Simulation summary

h-BN, carbon–magnesium complex (C(B)–Mg(B)), defect charge 0, lattice constants taken from experiment by r2SCAN meta-GGA → Bader effective charge of an individual B atom at a distance of 3.0 Å from the defect center 2.21 e, Bader effective charge of an individual N atom at a distance of 3.0 Å from the defect center -1.86 e, Bader effective charge of an individual N atom at a distance of 3.1 Å from the defect center -2.27 e, Bader effective charge of an individual B atom at a distance of 3.1 Å from the defect center 2.22 e, Bader effective charge of an individual B atom at a distance of 3.4 Å from the defect center 2.22 e, B Bader charge (mean of 2 atoms, 3.7 Å from defect centre) 2.21 e